{"formula": "Mo monomer on Al(111) with a quarter of the first-layer atoms replaced by Pt", "xc": "r2SCAN+rVV10", "remark": "the adatom is metastable, as it's lower once it enters or rearranges the surface; the added element's arrangement is assumed", "nearest-neighbor Al distance at the lowest-energy site [angstrom]": 2.55, "had at the global-minimum site (zero at the clean surface's outermost atom) [angstrom]": 2.03, "adatom local spin magnetic moment, magnitude, by Hirshfeld analysis at the energetically most favorable site [Bohr magnetons]": 3.10}